Relaxed structures from a DFT study of these cases, among others:
- a bilayer of HfSSe (Se-Hf-S from the bottom) on HfS2 in AbC AbC stacking; sites lettered from the bottom, anions in capitals, strained to a common lattice
- a bilayer of HfSSe (Se-Hf-S from the bottom) on HfS2 in AbC BcA stacking; sites lettered from the bottom, anions in capitals, strained to a common lattice
- a bilayer of HfSSe (Se-Hf-S from the bottom) on HfS2 midway between AbC AbC and AbC BcA stacking; sites lettered from the bottom, anions in capitals, strained to a common lattice
- a bilayer of HfSSe (Se-Hf-S from the bottom) on HfS2 in AbC CaB stacking; sites lettered from the bottom, anions in capitals, strained to a common lattice
- a bilayer of HfSSe (Se-Hf-S from the bottom) on HfS2 sliding from AbC AbC to AbC BcA stacking; sites lettered from the bottom, anions in capitals, strained to a common lattice
- a bilayer of HfSSe (Se-Hf-S from the bottom) on HfS2 with its upper layer shifted 1/6 of the cell's long diagonal from AbC CaB stacking; sites lettered from the bottom, anions in capitals, strained to a common lattice
- a bilayer of HfSSe (Se-Hf-S from the bottom) on HfS2 with its upper layer shifted 5/12 of the cell's long diagonal from AbC CaB stacking; sites lettered from the bottom, anions in capitals, strained to a common lattice
- a bilayer of HfSSe (Se-Hf-S from the bottom) on HfS2 with its upper layer shifted 7/12 of the cell's long diagonal from AbC CaB stacking; sites lettered from the bottom, anions in capitals, strained to a common lattice

They can include metastable forms, forms that only their symmetry keeps from distorting, and reference structures, such as a clean host or a free molecule. Many lattices were held, and may come from another functional.

A free-standing sheet (2 Hf, 3 S and 1 Se atoms), relaxed in r2SCAN+rVV10:
6
Lattice="3.1662 -1.828 0 3.1662 1.828 0 0 0 24" pbc="T T F"
S 0 0 7.231
Hf 2.111 0 8.656
S 4.222 0 10.08
Se 4.222 0 13.749
Hf 0 0 15.368
S 2.111 0 16.77

A free-standing sheet (2 Hf, 3 S and 1 Se atoms), relaxed in r2SCAN+rVV10 with the layers' lateral shift held:
6
Lattice="3.1662 -1.828 0 3.1662 1.828 0 0 0 24" pbc="T T F"
S 0.001 0 7.351
Hf 2.114 0 8.776
S 4.218 0 10.201
Se 5.281 0 13.628
Hf 1.052 0 15.248
S 3.165 0 16.649

A free-standing sheet (2 Hf, 3 S and 1 Se atoms), relaxed in r2SCAN+rVV10:
6
Lattice="3.1662 -1.828 0 3.1662 1.828 0 0 0 24" pbc="T T F"
S 0 0 7.524
Hf 2.111 0 8.949
S 4.222 0 10.375
Se 0 0 13.455
Hf 2.111 0 15.074
S 4.222 0 16.476

A free-standing sheet (2 Hf, 3 S and 1 Se atoms), relaxed in r2SCAN+rVV10 with the layers' lateral shift held:
6
Lattice="3.1662 -1.828 0 3.1662 1.828 0 0 0 24" pbc="T T F"
S 6.331 0 7.488
Hf 2.11 0 8.914
S 4.223 0 10.339
Se 0.526 0 13.491
Hf 2.64 0 15.11
S 4.75 0 16.512

A free-standing sheet (2 Hf, 3 S and 1 Se atoms), relaxed in r2SCAN+rVV10 with the layers' lateral shift held:
6
Lattice="3.1662 -1.828 0 3.1662 1.828 0 0 0 24" pbc="T T F"
S 6.332 0 7.446
Hf 2.111 0 8.872
S 4.222 0 10.297
Se 1.054 0 13.533
Hf 3.167 0 15.152
S 5.277 0 16.554

A free-standing sheet (2 Hf, 3 S and 1 Se atoms), relaxed in r2SCAN+rVV10 with the layers' lateral shift held:
6
Lattice="3.1662 -1.828 0 3.1662 1.828 0 0 0 24" pbc="T T F"
S 0 0 7.444
Hf 2.112 0 8.869
S 4.221 0 10.294
Se 1.584 0 13.535
Hf 3.694 0 15.155
S 5.804 0 16.557

A free-standing sheet (2 Hf, 3 S and 1 Se atoms), relaxed in r2SCAN+rVV10:
6
Lattice="3.1662 -1.828 0 3.1662 1.828 0 0 0 24" pbc="T T F"
S 0 0 7.456
Hf 2.111 0 8.881
S 4.222 0 10.306
Se 2.111 0 13.523
Hf 4.222 0 15.143
S 0 0 16.545

A free-standing sheet (2 Hf, 3 S and 1 Se atoms), relaxed in r2SCAN+rVV10 with the layers' lateral shift held:
6
Lattice="3.1662 -1.828 0 3.1662 1.828 0 0 0 24" pbc="T T F"
S 0 0 7.338
Hf 2.108 0 8.763
S 4.225 0 10.188
Se 3.163 0 13.642
Hf 5.279 0 15.261
S 1.056 0 16.663

A free-standing sheet (2 Hf, 3 S and 1 Se atoms), relaxed in rev-vdW-DF2:
6
Lattice="3.1567 -1.8225 0 3.1567 1.8225 0 0 0 24" pbc="T T F"
S 0 0 7.246
Hf 2.104 0 8.688
S 4.209 0 10.129
Se 4.209 0 13.695
Hf 0 0 15.34
S 2.104 0 16.755

A free-standing sheet (2 Hf, 3 S and 1 Se atoms), relaxed in rev-vdW-DF2 with the layers' lateral shift held:
6
Lattice="3.1567 -1.8225 0 3.1567 1.8225 0 0 0 24" pbc="T T F"
S 0.001 0 7.362
Hf 2.107 0 8.803
S 4.205 0 10.245
Se 5.265 0 13.579
Hf 1.049 0 15.224
S 3.156 0 16.639

A free-standing sheet (2 Hf, 3 S and 1 Se atoms), relaxed in rev-vdW-DF2:
6
Lattice="3.1567 -1.8225 0 3.1567 1.8225 0 0 0 24" pbc="T T F"
S 0 0 7.534
Hf 2.104 0 8.975
S 4.209 0 10.419
Se 0 0 13.406
Hf 2.104 0 15.051
S 4.209 0 16.466

A free-standing sheet (2 Hf, 3 S and 1 Se atoms), relaxed in rev-vdW-DF2 with the layers' lateral shift held:
6
Lattice="3.1567 -1.8225 0 3.1567 1.8225 0 0 0 24" pbc="T T F"
S 6.312 0 7.496
Hf 2.104 0 8.937
S 4.21 0 10.381
Se 0.524 0 13.444
Hf 2.632 0 15.089
S 4.736 0 16.504

A free-standing sheet (2 Hf, 3 S and 1 Se atoms), relaxed in rev-vdW-DF2 with the layers' lateral shift held:
6
Lattice="3.1567 -1.8225 0 3.1567 1.8225 0 0 0 24" pbc="T T F"
S 6.313 0 7.45
Hf 2.105 0 8.891
S 4.209 0 10.334
Se 1.051 0 13.491
Hf 3.157 0 15.136
S 5.262 0 16.551

A free-standing sheet (2 Hf, 3 S and 1 Se atoms), relaxed in rev-vdW-DF2 with the layers' lateral shift held:
6
Lattice="3.1567 -1.8225 0 3.1567 1.8225 0 0 0 24" pbc="T T F"
S 0 0 7.444
Hf 2.105 0 8.885
S 4.208 0 10.328
Se 1.579 0 13.497
Hf 3.683 0 15.142
S 5.787 0 16.557

A free-standing sheet (2 Hf, 3 S and 1 Se atoms), relaxed in rev-vdW-DF2:
6
Lattice="3.1567 -1.8225 0 3.1567 1.8225 0 0 0 24" pbc="T T F"
S 0 0 7.456
Hf 2.104 0 8.897
S 4.209 0 10.34
Se 2.104 0 13.484
Hf 4.209 0 15.13
S 0 0 16.545

A free-standing sheet (2 Hf, 3 S and 1 Se atoms), relaxed in rev-vdW-DF2 with the layers' lateral shift held:
6
Lattice="3.1567 -1.8225 0 3.1567 1.8225 0 0 0 24" pbc="T T F"
S 0 0 7.343
Hf 2.101 0 8.785
S 4.212 0 10.227
Se 3.153 0 13.597
Hf 5.264 0 15.243
S 1.053 0 16.657

A free-standing sheet (2 Hf, 3 S and 1 Se atoms), relaxed in optB86b-vdW:
6
Lattice="3.1524 -1.82 0 3.1524 1.82 0 0 0 24" pbc="T T F"
S 0 0 7.241
Hf 2.102 0 8.685
S 4.203 0 10.128
Se 4.203 0 13.696
Hf 0 0 15.342
S 2.102 0 16.76

A free-standing sheet (2 Hf, 3 S and 1 Se atoms), relaxed in optB86b-vdW with the layers' lateral shift held:
6
Lattice="3.1524 -1.82 0 3.1524 1.82 0 0 0 24" pbc="T T F"
S 0.001 0 7.355
Hf 2.105 0 8.799
S 4.2 0 10.243
Se 5.258 0 13.582
Hf 1.048 0 15.228
S 3.151 0 16.645

A free-standing sheet (2 Hf, 3 S and 1 Se atoms), relaxed in optB86b-vdW:
6
Lattice="3.1524 -1.82 0 3.1524 1.82 0 0 0 24" pbc="T T F"
S 0 0 7.526
Hf 2.102 0 8.969
S 4.203 0 10.415
Se 0 0 13.411
Hf 2.102 0 15.057
S 4.203 0 16.475

A free-standing sheet (2 Hf, 3 S and 1 Se atoms), relaxed in optB86b-vdW with the layers' lateral shift held:
6
Lattice="3.1524 -1.82 0 3.1524 1.82 0 0 0 24" pbc="T T F"
S 6.304 0 7.489
Hf 2.101 0 8.932
S 4.205 0 10.378
Se 0.523 0 13.447
Hf 2.629 0 15.094
S 4.729 0 16.512

A free-standing sheet (2 Hf, 3 S and 1 Se atoms), relaxed in optB86b-vdW with the layers' lateral shift held:
6
Lattice="3.1524 -1.82 0 3.1524 1.82 0 0 0 24" pbc="T T F"
S 6.304 0 7.443
Hf 2.102 0 8.886
S 4.204 0 10.331
Se 1.05 0 13.493
Hf 3.153 0 15.14
S 5.254 0 16.558

A free-standing sheet (2 Hf, 3 S and 1 Se atoms), relaxed in optB86b-vdW with the layers' lateral shift held:
6
Lattice="3.1524 -1.82 0 3.1524 1.82 0 0 0 24" pbc="T T F"
S 0 0 7.437
Hf 2.103 0 8.88
S 4.202 0 10.325
Se 1.577 0 13.499
Hf 3.678 0 15.147
S 5.779 0 16.563

A free-standing sheet (2 Hf, 3 S and 1 Se atoms), relaxed in optB86b-vdW:
6
Lattice="3.1524 -1.82 0 3.1524 1.82 0 0 0 24" pbc="T T F"
S 0 0 7.449
Hf 2.102 0 8.893
S 4.203 0 10.337
Se 2.102 0 13.487
Hf 4.203 0 15.134
S 0 0 16.551

A free-standing sheet (2 Hf, 3 S and 1 Se atoms), relaxed in optB86b-vdW with the layers' lateral shift held:
6
Lattice="3.1524 -1.82 0 3.1524 1.82 0 0 0 24" pbc="T T F"
S 0 0 7.338
Hf 2.098 0 8.781
S 4.207 0 10.225
Se 3.149 0 13.599
Hf 5.257 0 15.246
S 1.052 0 16.663

A free-standing sheet (2 Hf, 3 S and 1 Se atoms), relaxed in LDA:
6
Lattice="3.1096 -1.7953 0 3.1096 1.7953 0 0 0 24" pbc="T T F"
S 0 0 7.324
Hf 2.073 0 8.755
S 4.146 0 10.186
Se 4.146 0 13.644
Hf 0 0 15.274
S 2.073 0 16.676

A free-standing sheet (2 Hf, 3 S and 1 Se atoms), relaxed in LDA with the layers' lateral shift held:
6
Lattice="3.1096 -1.7953 0 3.1096 1.7953 0 0 0 24" pbc="T T F"
S 0 0 7.447
Hf 2.075 0 8.878
S 4.144 0 10.31
Se 5.185 0 13.52
Hf 1.034 0 15.15
S 3.109 0 16.553

A free-standing sheet (2 Hf, 3 S and 1 Se atoms), relaxed in LDA:
6
Lattice="3.1096 -1.7953 0 3.1096 1.7953 0 0 0 24" pbc="T T F"
S 0 0 7.635
Hf 2.073 0 9.065
S 4.146 0 10.502
Se 0 0 13.33
Hf 2.073 0 14.962
S 4.146 0 16.365

A free-standing sheet (2 Hf, 3 S and 1 Se atoms), relaxed in LDA with the layers' lateral shift held:
6
Lattice="3.1096 -1.7953 0 3.1096 1.7953 0 0 0 24" pbc="T T F"
S 6.218 0 7.596
Hf 2.073 0 9.026
S 4.147 0 10.461
Se 0.516 0 13.37
Hf 2.593 0 15.001
S 4.665 0 16.404

A free-standing sheet (2 Hf, 3 S and 1 Se atoms), relaxed in LDA with the layers' lateral shift held:
6
Lattice="3.1096 -1.7953 0 3.1096 1.7953 0 0 0 24" pbc="T T F"
S 6.218 0 7.54
Hf 2.074 0 8.97
S 4.147 0 10.405
Se 1.035 0 13.426
Hf 3.11 0 15.058
S 5.183 0 16.46

A free-standing sheet (2 Hf, 3 S and 1 Se atoms), relaxed in LDA with the layers' lateral shift held:
6
Lattice="3.1096 -1.7953 0 3.1096 1.7953 0 0 0 24" pbc="T T F"
S 6.218 0 7.526
Hf 2.074 0 8.956
S 4.146 0 10.39
Se 1.555 0 13.44
Hf 3.628 0 15.072
S 5.701 0 16.474

A free-standing sheet (2 Hf, 3 S and 1 Se atoms), relaxed in LDA:
6
Lattice="3.1096 -1.7953 0 3.1096 1.7953 0 0 0 24" pbc="T T F"
S 0 0 7.535
Hf 2.073 0 8.965
S 4.146 0 10.399
Se 2.073 0 13.431
Hf 4.146 0 15.064
S 0 0 16.465

A free-standing sheet (2 Hf, 3 S and 1 Se atoms), relaxed in LDA with the layers' lateral shift held:
6
Lattice="3.1096 -1.7953 0 3.1096 1.7953 0 0 0 24" pbc="T T F"
S 0.001 0 7.425
Hf 2.07 0 8.855
S 4.148 0 10.287
Se 3.108 0 13.543
Hf 5.184 0 15.173
S 1.037 0 16.576

A free-standing sheet (2 Hf, 3 S and 1 Se atoms), relaxed in r2SCAN+rVV10 with the layers' lateral shift held:
6
Lattice="3.1662 -1.828 0 3.1662 1.828 0 0 0 24" pbc="T T F"
S 3.166 1.826 7.406
Hf 2.111 -0.002 8.831
S 4.222 0.003 10.256
Se 1.055 0.454 13.573
Hf 3.167 0.459 15.193
S 5.277 0.459 16.594
